First-principles data

The reaction Ru(acac)2* + H2 → RuH(acac)* + Hacac on amorphous Si3N4 with 4.3 NH2 and 4.3 NH per nm², carrying the product of N-H* + Ru(acac)3 → N-Ru(acac)2* + Hacac (A = 2.33 nm², P = 10 Pa) was studied in transition-state theory on rev-vdW-DF2//r2SCAN+rVV10 (remark: not checked against measurements; its edge-sharing tetrahedra may be unusually reactive; one patch of a glass that a learned potential made; the slab has a lower form), where its Arrhenius activation energy of desorption of the gaseous product (250 °C) equals 0.96 eV and its log10 of the rate constant of desorption of the gaseous product in s⁻¹ (250 °C) equals 8.1.